ilmenite-type CuVO3 (R-3) | r2SCAN+U | optical birefringence at 589 nm 0.001